Within r2SCAN+rVV10, the band of the symmetric stretch of H bonded to B and Mo (mixed with the antisymmetric Mo-B stretch of B bonded to four Mo; antisymmetric stretch of H bonded to B and Mo; the 3rd highest in wavenumber of 3 such; one mode per cell) at the reacting site after the step BH3 → BH2* + H* on bare (110)-oriented Mo (1.1 nm² cell) (remark: such values missed their lab check in r2SCAN+rVV10; the product may have lower forms) is found to have a harmonic wavenumber of 671 cm-1 and a harmonic wavenumber ν̃ of the deuterated analogue (D instead of H) of 552 cm-1.

Within TASK on r2SCAN geometries, InGaZnO₄ (space group R3m) with 6.25% La substitution on the Ga sublattice (7.7×10²⁰ cm⁻³) (crystal with Ga and Zn in separate layers, periodic array of neutral dopants, at the undoped r2SCAN lattice, no spin-orbit coupling) (remark: not checked against measurements) is found to have an rms electron–defect scattering matrix element of the dopant multiplied by supercell volume Ω, for q = 0.60 Å⁻¹ at 1.09 eV from the conduction band edge of 54 eV Å³.

A C atom (in C14H18Ru; bonded to 2 H and 2 C; one of 2 alike) of reacted Ru(EtCp)2 (rearranged) on adsorbate-free Ru (0001) facet (coverage 0.99 per nm²) was studied in r2SCAN on r2SCAN+rVV10 geometries (remark: other products may be lower), where its Bader charge on C in the ground state equals 0.09 e.

Within harmonic transition-state theory on RPBE//rev-vdW-DF2, the bimolecular surface reaction of WOF₄ and Si(CH₃)₃ adsorbates to WOF₃ and SiF(CH₃)₃ adsorbates on the (110) face of tungsten (remark: the path may rise further; a lower minimum lies just before the saddle; only an estimate, as no saddle converged; further bonds break past the saddle) is found to have a log10(kf/s⁻¹) at 200 °C, per site at unit coverages of -2.4, a log10(kf/s⁻¹) at 300 °C, per site at unit coverages of 0.3 and a log10(kf/s⁻¹) at 400 °C, per site at unit coverages of 2.1.

outward hopping of N atoms at the TiSi(210) surface with Si/Ti termination (axes b < c < a, the most weakly bound atom of an adsorbed layer of 10.3 N atoms/nm² (10 per cell), with the others left on the surface, from its most stable site 2.15 to 4.3 Å deep to that up to 2.15 Å deep) was studied in r2SCAN+rVV10 + harmonic transition-state theory on rescaled rev-vdW-DF2 geometries and vibrations (remark: not checked against measurements; the layer reconstructs the surface, and other reconstructions may be lower), where its log10 k (k in s⁻¹) at 200 °C equals 0.1, its log10 k (k in s⁻¹) at 300 °C equals 2.3 and its log10 k (k in s⁻¹) at 400 °C equals 3.9.

An O atom (bonded to 4 Hf at 2.08 to 2.22 Å; 2.6 Å from the defect's centre; 2.4 Å into the monoclinic HfO2 from the interface) at an O vacancy (charge -2; 3.4 Å into the monoclinic HfO2 from the interface) in a stack of monoclinic HfO₂(001) film on an amorphous SiO₂ substrate was studied in hybrid DFT (HSE06) (remark: one small model of the interface), where its ground-state intrinsic atomic orbital (IAO) charge on the oxygen atom equals -0.74 e.

A surface O atom (bonded to H and Hf, and to Si of the adsorbate; 0.2 Å above the adsorbate-free surface's top heavy atom) beside intact adsorbed SiH2 on hydroxylated (-111) face of monoclinic-phase HfO₂ bearing 2.3 terminal and 2.3 bridging OH groups per square nanometer (coverage 0.76 per nm²) was studied in HSE06 ΔSCF on r2SCAN+rVV10 geometries (remark: its lab check passed, but had no case like this), where its O 1s binding energy (referenced to the vacuum level of the adsorbate-free surface, calibrated to one measured line) equals 537.78 eV and its XPS chemical shift of O 1s from the substrate component equals 2.59 eV.

Within HISS, an H interstitial defect near the Al₂SiO₅–GaN(0001) interface (2.8 Å into the amorphous Al2SiO5 from interface 2, the N face, (000-1), of GaN against Al2SiO5, bonded to 1 O at charge +1, bonded to 1 Al at charge -1) (remark: one site in one model; its depth differs with its charge; the same calculation in HSE06 missed its lab check) is found to have a thermodynamic charge transition level ε(+1/-1) referenced to the GaN valence band maximum of 3.98 eV.

Within HSE06 ΔSCF on r2SCAN+rVV10 geometries, an O atom (bonded to C, and to 2 Cu of the surface) of intact adsorbed Mo(CO)6 on pristine Cu₂O (111) facet (coverage 0.81 per nm²) (remark: its lab check passed, but had no case like this; another termination may be more stable; the surface is metastable, as it has a lower form; partly dissociated, with a bond stretched by over 18%; includes a rearrangement of the slab; a bond of the surface opens; less sure, as electrons probably drifted into a level that the hole pulls down) is found to have an O 1s binding energy (referenced to the vacuum level of the adsorbate-free surface, calibrated to one measured line) of 536.56 eV and a XPS chemical shift of O 1s from the substrate component of 0.89 eV.

Within DFT (r2SCAN), a magnesium atom occupying a molybdenum lattice site (Mg(Mo)) in Mo₂N (dimolybdenum nitride) (I4₁/amd) is found to have a partial charge on magnesium from Bader analysis of 1.65 e, a Mg site moment, m(Mg) of 0 μB, a relaxation volume of 2.1 Å³ and a closest Mg-N contact of 2.09 angstrom.

The vacancy–indium complex (v(N)–In(Ga)) in wurtzite gallium(III) nitride (charge +2, spin 1/2, about Cs symmetry, nucleus: Ga with 4 N at 1.92 to 1.95 Å, 3.22 Å from the atom with the most spin) was studied in DD-PBE0 on HSE06 geometries (remark: rough, as it's sensitive to the k-mesh; the isotropic part lacks core polarization), where its gallium-69 contact hyperfine constant equals 23.4 MHz and its dipolar hyperfine coupling T(⁶⁹Ga) (A∥ = A_iso + 2T) equals 0.93 MHz.

Interstitial H (charge -1; 0.3 Å into the amorphous Al2O3 from the interface at the Ga face (0001) of Al0.25Ga0.75N; nearest its centre are H at 0.0 Å, Ga at 1.7 Å and Al at 1.7 Å) in a stack of Al₂O₃ film on the Al₀.₂₅Ga₀.₇₅N(0001) substrate was studied in PBEsol on HSE06 geometries (remark: atoms' shifts narrowly missed their lab check; one small model of the interface; the glass has partly ordered), where its initial-state Ga 2p XPS shift produced by the defect at a single atomic site 1.7 Å from its center equals -0.73 eV, its initial-state Al 2p XPS shift produced by the defect at a single atomic site 1.7 Å from its center equals -0.73 eV, its initial-state O 1s XPS shift produced by the defect at a single atomic site 2.2 Å from its center equals -0.79 eV, its initial-state ΔBE(O 1s) due to the defect (single atom, lower ΔBE of 2 site types 2.3 Å from defect center) equals -1.11 eV, its defect-induced initial-state O 1s binding-energy shift for one atom 2.3 Å from the defect center (higher-valued of 2 site types at that distance) equals -0.63 eV and its initial-state Al 2p XPS shift produced by the defect at a single atomic site 2.4 Å from its center equals -0.49 eV.

Sn on In's site next to a vacancy of In in CuAu-I ordered InGaAs2 (P-4m2) (In and Ga in alternate (001) planes (the real alloy is mostly random), charge -2, atom: Sn with 4 As at 2.61 to 2.65 Å, part of the defect) was studied in DFT (r2SCAN), where its ground-state Bader charge of Sn equals 0.77 e.

Within PBEsol ΔSCF on r2SCAN+rVV10 geometries, a surface N atom (bonded to 3 Ti; accepting an H bond from N; 0.1 Å above the adsorbate-free surface's top heavy atom) beside reacted NF3 (split into F2HN (with H from the slab, with no bond to the surface) and F (on Ti)) on (111) face of TiN with NH filling all positions of the missing next nitrogen layer (coverage 1.08 per nm²) (remark: its lab check passed, but had no case like this; an idealized termination; other products may be lower) is found to have a N 1s binding energy (referenced to the Fermi level, calibrated to one measured line) of 396.07 eV and a XPS chemical shift of N 1s from the substrate component of -1.36 eV.

tetragonal MoSi₂(110) ∥ TiN(001) coincidence interface with As on an Si site (one solute atom per 1.06 nm², matched at 6:12 surface cells, rotated by 1.7°, TiN strained by 2.7% and -3.8%) was studied in RPBE (remark: the same calculation in r2SCAN missed its lab check; an idealized interface, with no sites tried inside the TiN), where its ΔW_sep per solute atom (Rice-Wang), solute on the MoSi₂ fracture surface, negative for embrittlement equals -0.31 eV.

Within r2SCAN-D4//ωB97X-D3(BJ), the reactant complex of the gas-phase ligand exchange Hf(N(CH3)2)4 + SiH2I2 → Hf(N(CH3)2)3I + SiH2IN(CH3)2 (singlet) (remark: not checked against measurements) is found to have a relative enthalpy ΔH at 298 K (isolated reactants taken as zero) of -38.5 kJ/mol.